Simulation summary

When Br2Cl3Tl5(010) in C2/m (6.6 Å thick layer) is calculated with PBEsol, the surface formation energy is 0.18 J/m2.